Simulation summary

* Mo(110) covered by a half-monolayer O adlayer in threefold hollows, (2×1) periodicity, one impact of a neutral 50 eV Ar atom, polar angle 0°, aim 0.1 Å from highest Mo, trajectory clearing an O at 1.1 Å above the top by 1.77 Å and an O at 1.1 Å above the top by 1.78 Å, T$_{slab}$ = 0 K: r2SCAN (remark: not checked against measurements; one trajectory, not a mean) lasting energy change (of the relaxed slab and whatever left it, at rest, over the untouched slab and the free projectile) 0.91 eV
* the gas-phase addition MoO2Br2 + HBr → MoO(OH)Br3: ωB97X-D3(BJ) H-Br distance (broken bond, in the product) 2.76 Å, H-Br Mayer bond order (broken bond, in the product) 0.00, Mo-Br distance (new bond in the product) 2.50 Å, Mo-Br Mayer bond order (new bond in the product) 0.96, H-O distance (new bond in the product) 0.97 Å, H-O Mayer bond order (new bond in the product) 0.93
* gas-phase dissociative ionization e⁻ + Ni(MeCp)H → Ni(MeCp) + H⁺ + 2 e⁻: CCSD(T)//ωB97X-D3(BJ) (remark: not checked against measurements) thermochemical threshold energy at 0 K 16.43 eV
* amorphous phase of In-Ga-Zn-O with 2:1:2 cation stoichiometry, Ga atom (bonded to 5 O; 3.34 Å from the defect) at interstitial H (charge -1; as H on metal; nearest metals Zn at 1.6 Å, Ga at 1.8 Å, In at 2.8 Å, In at 3.1 Å and In at 3.3 Å): r2SCAN (remark: not checked against measurements; a learned potential made the glass; usually not the lowest form at this charge; without the cell's charged background, about 0.2 eV higher per unit of positive charge; with the core hole its sign may differ) initial-state Ga 1s binding-energy shift (relative to its element's mean in the defect-free film) -0.15 eV, initial-state Ga 1s binding-energy shift (relative to the same atom without the defect) -0.05 eV
* reaction HCl* → Cl* + H* on Ni-terminated δ-Ni2Si(100) (axes b < a < c) precovered with 2.9 PF3 per nm², slab area 1.05 × 10⁻¹⁴ cm² per cell: r2SCAN+rVV10//rev-vdW-DF2 (remark: not checked against measurements) reaction energy (each species adsorbed separately) -1.04 eV
* θ-aluminium oxide (C2/m), pair made of a hydrogen interstitial and a hafnium-on-aluminum substitution, charge +1, spin 1/2, on the Al site with 6 O at a mean 1.93 Å, about Cs symmetry, nucleus: H with 1 O at 1.09 Å and 1 Hf at 2.48 Å, part of the defect and with the most spin: HSE06 (remark: this charge is never the stable one) principal ¹H hyperfine value (smallest in size) 101 MHz, principal ¹H hyperfine value (middle in size) 109 MHz, principal ¹H hyperfine value (largest in size) 184 MHz
* InGaZnO4 (P2/m), Hf on In's site next to Zn on Ga's site, Ga and Zn ordered in rows, charge +1, spin 1/2, on the In site with 6 O at a mean 2.19 Å, about Cs symmetry, nucleus: Hf with 7 O at 2.08 to 2.33 Å, part of the defect, 6.18 Å from the atom with the most spin: r2SCAN on HSE06 geometries net spin on the atom (in its Voronoi cell) 0.000 electrons
* amorphous InZnO_x (In/Zn = 1/3), O atom (bonded to 4 Zn; 2.83 Å from the defect) at an O vacancy holding two H (charge 0; as two H on metals; the missing O was bonded to 3 In and 1 Zn; nearest metals In at 1.7 Å, Zn at 2.3 Å, In at 2.4 Å, In at 2.7 Å and In at 3.6 Å): r2SCAN (remark: not checked against measurements; a learned potential made the glass; with the core hole its sign may differ) initial-state O 1s binding-energy shift (relative to its element's mean in the defect-free film) -0.15 eV, initial-state O 1s binding-energy shift (relative to the same atom without the defect) 0.10 eV
* clean Pt(111), ordered monolayer of the phosphonic acid C7H9O3P (R-PO(OH)2 → RPO3H* + ½ H2, R = benzyl): BEEF-vdW on rev-vdW-DF2 geometries (remark: this kind of calculation missed its lab check; at one density or more, includes a rearrangement of the surface) packing density with the lowest energy per molecule (out of 3.75, 4.28 and 5) 3.75 molecules/nm²
* gaseous TiCl3(dmae), name: trichloro(2-dimethylaminoethoxo)titanium: G0W0@ωB97X-D3(BJ)//ωB97X-D3(BJ) (remark: not checked against measurements) binding energy of occupied level 25 (counted from the highest, with levels of like energy grouped) 29.6 eV, binding energy of occupied level 26 (counted from the highest, with levels of like energy grouped) 31.0 eV
* ZrSiO4 (I41/amd), B migration by the interstitial mechanism, path: the lowest for long-range travel, charge -1: r2SCAN (remark: a rival form or path lies close; not checked against measurements) migration volume (positive if pressure raises the barrier) -3.8 Å³, slope of the migration barrier with tensile biaxial strain in the (001) plane 64 meV/%, slope of the migration barrier with tensile strain under uniaxial stress along [100] (minimum over orientations) 7 meV/%, slope of the migration barrier with tensile strain under uniaxial stress along [100] (maximum over orientations) 54 meV/%
* adsorbed N$_2$ on Ru(0001) bearing 2.9 preadsorbed trimethylenemethane (tmm) units per nm², 1.02 nm² cell, tmm: trimethylenemethane: RPBE//rev-vdW-DF2 (remark: the same calculation in rev-vdW-DF2 missed its lab check on clean surfaces) adsorption energy (negative if bound) 0.45 eV, change in adsorption energy from the clean surface (positive if weaker) 0.76 eV
* SiO$_2$ (silicon dioxide), Si PKA, low-quartz structure, 4 O neighbours, 180-atom cell, 0 K, knock-on launched about 3° off one bond line, away from the neighbour on that bond, 66° from the nearest bonded-neighbour direction, 68° to the c axis, miss distance 1.4 Å to the Si atom 4.7 Å ahead, single run at 39.1 eV recoil energy: r2SCAN molecular dynamics (remark: may depend on what counts as a vacant site) number of vacant O sites left 0.00, number of vacant Si sites left 0.00
* the aqueous cleavage of the Si-Si bond of SiF2-Si on an edge of a ten-atom cage cut from silicon and capped with H, as on a (100) face (a cluster model of silicon) by HF with H3O⁺, 3 further explicit waters, etchant at 1 mol/L, its parts already together, associative path: ωB97M-V/C-PCM//B3LYP-D4 (remark: this method missed its lab check; B3LYP-D4 and ωB97M-V disagree, so the saddle may be misplaced) Gibbs energy barrier at 25 °C (largest rise from the reactants or any minimum reached first) 127.5 kJ/mol, log10 of the Eyring rate per bond in s⁻¹ (25 °C, 1 mol/L of preassociated etchant) -9.6
* wurtzite GaN (P63mc), Ca on Ga's site next to Fe on Ga's site, charge -1, spin 5/2, about Cs symmetry, nucleus: Ga with 4 N at 1.94 to 1.95 Å, 3.15 Å from the atom with the most spin, mean of 2 alike: HSE06 quadrupole coupling eQVzz/h of ⁶⁹Ga -1.51 MHz, field-gradient asymmetry η 0.54, net spin on the atom (in its Voronoi cell) 0.008 electrons, net s spin on the atom (in its PAW sphere) 0.002 electrons, net p spin on the atom (in its PAW sphere) 0.004 electrons, net d spin on the atom (in its PAW sphere) 0.003 electrons
* splitting of surface-bound SiBr$_2$I into surface-bound SiBrI and one bromine adatom on the molybdenum/silicon-terminated (110) face of tetragonal MoSi$_2$: RPBE//rev-vdW-DF2 (remark: not checked against measurements) reaction energy (each species adsorbed separately) -0.19 eV